Computed values

| formula | space group | theory | result |
|---|---|---|---|
| BaCaLa₂Ir | P4/mmm, #123 | r²SCAN | average Ba Bader charge 0.58 e; average Ca Bader charge 1.20 e; average La Bader charge 0.44 e; average Ir Bader charge -2.67 e |
| Ag₂BiCl₅ | C2/c, #15 | r²SCAN+rVV10 | average Ag Bader charge 0.63 e; average Bi Bader charge 1.75 e; average Cl Bader charge -0.60 e |
| Ta₂WCr | Fm3̄m, #225 | r²SCAN | average Ta Bader charge 0.55 e; average W Bader charge -1.14 e; average Cr Bader charge 0.04 e |
| Mg₂NbPt₃Bi₃ | Cc, #9 | r²SCAN | average Mg Bader charge 1.62 e; average Nb Bader charge 1.43 e; average Pt Bader charge -1.62 e; average Bi Bader charge 0.06 e |
| Sr₃Mg₇Sn₄ | C2/m, #12 | r²SCAN | average Sr Bader charge 1.32 e; average Mg Bader charge 1.06 e; average Sn Bader charge -2.84 e |
| CaMgAl₃ | I4̄m2, #119 | r²SCAN | average Ca Bader charge 1.37 e; average Mg Bader charge 1.45 e; average Al Bader charge -0.94 e |
| Sr₂Sn₃ | Immm, #71 | r²SCAN | average Sr Bader charge 1.35 e; average Sn Bader charge -0.90 e |
| Zr6VSb2 | P-62m | r²SCAN | average Zr Bader charge 0.88 e; average V Bader charge -1.63 e; average Sb Bader charge -1.84 e |
| Ta₄ZnSi | I422, #97 | r²SCAN | average Ta Bader charge 0.63 e; average Zn Bader charge -1.06 e; average Si Bader charge -1.45 e |
| Li₂TlAgCl₆ | R3, #146 | r²SCAN | average Li Bader charge 0.92 e; average Tl Bader charge 1.38 e; average Ag Bader charge 0.66 e; average Cl Bader charge -0.65 e |
| Rb₆CaCl₈ | R3̄, #148 | r²SCAN+rVV10 | average Rb Bader charge 0.86 e; average Ca Bader charge 1.59 e; average Cl Bader charge -0.84 e |
| Tl₂CuNbS₄ | Fddd, #70 | r²SCAN+rVV10 | average Tl Bader charge 0.66 e; average Cu Bader charge 0.47 e; average Nb Bader charge 1.83 e; average S Bader charge -0.91 e |
| Sc₆Sb₂P | P6̄2m, #189 | r²SCAN | average Sc Bader charge 1.20 e; average Sb Bader charge -2.28 e; average P Bader charge -2.63 e |
| ScMgIrPt | F4̄3m, #216 | r²SCAN | average Sc Bader charge 1.65 e; average Mg Bader charge 1.62 e; average Ir Bader charge -1.66 e; average Pt Bader charge -1.61 e |
| LiTlAgCl₅ | C2/c, #15 | r²SCAN+rVV10 | average Li Bader charge 0.90 e; average Tl Bader charge 1.40 e; average Ag Bader charge 0.63 e; average Cl Bader charge -0.59 e |
| Co₂Al₂Ge | P3̄m1, #164 | r²SCAN | average Co Bader charge -1.74 e; average Al Bader charge 1.82 e; average Ge Bader charge -0.17 e |
| MoCoNi2 | I-4m2 | r²SCAN | average Mo Bader charge 0.70 e; average Co Bader charge -0.11 e; average Ni Bader charge -0.29 e |
| PbMnCr₂O₈ | C2/m, #12 | r²SCAN+U | average Pb Bader charge 1.58 e; average Mn Bader charge 1.70 e; average Cr Bader charge 2.19 e; average O Bader charge -0.96 e |
| Rh₆IrAl | P4/mmm, #123 | r²SCAN | average Rh Bader charge -0.31 e; average Ir Bader charge -0.11 e; average Al Bader charge 1.97 e |
| Mg2Rh2IrZn5 | P4/mbm | r²SCAN | average Mg Bader charge 1.59 e; average Rh Bader charge -1.35 e; average Ir Bader charge -1.02 e; average Zn Bader charge 0.11 e |
| BaSr₃Np₂N₆ | C2/m, #12 | r²SCAN | average Ba Bader charge 1.33 e; average Sr Bader charge 1.43 e; average Np Bader charge 2.17 e; average N Bader charge -1.66 e |
| CsFe₄HC₁₃O₁₃ | Cc, #9 | r²SCAN+rVV10 | average Cs Bader charge 0.95 e; average Fe Bader charge 0.78 e; average H Bader charge -0.24 e; average C Bader charge 0.92 e; average O Bader charge -1.21 e |
| NaYbFeO₃ | C2/m, #12 | r²SCAN+U | average Na Bader charge 0.85 e; average Yb Bader charge 2.03 e; average Fe Bader charge 1.44 e; average O Bader charge -1.44 e |
| Hf5TaRh4 | P4/mmm | r²SCAN | average Hf Bader charge 1.43 e; average Ta Bader charge -0.74 e; average Rh Bader charge -1.61 e |
| BaSnF₆ | R3̄, #148 | r²SCAN | average Ba Bader charge 1.79 e; average Sn Bader charge 2.83 e; average F Bader charge -0.77 e |
| Pt2Ga13 | P-1 | r²SCAN | average Pt Bader charge -1.33 e; average Ga Bader charge 0.20 e |
| KF | Fm3̄m, #225 | r²SCAN | average K Bader charge 0.87 e; average F Bader charge -0.87 e |
| apatite-type Ba₅Mn₃O₁₂Cl | - | r²SCAN+U | average Ba Bader charge 1.64 e; average Mn Bader charge 1.95 e; average Cl Bader charge -0.82 e; average O Bader charge -1.10 e |
| Yb₄Ge₃Si | Pmm2, #25 | r²SCAN | average Yb Bader charge 1.31 e; average Ge Bader charge -1.33 e; average Si Bader charge -1.24 e |
| Rb2CaMnF6 | Fm-3m | r²SCAN+U | average Rb Bader charge 0.90 e; average Ca Bader charge 1.66 e; average Mn Bader charge 1.64 e; average F Bader charge -0.85 e |
| Li₂AlB₅O₁₀ | P2₁/c, #14 | r²SCAN | average Li Bader charge 0.91 e; average Al Bader charge 2.59 e; average B Bader charge 2.43 e; average O Bader charge -1.66 e |
| Sr2Sn3Bi3 | P-62m | r²SCAN+rVV10 | average Sr Bader charge 1.34 e; average Sn Bader charge 0.00 e; average Bi Bader charge -0.89 e |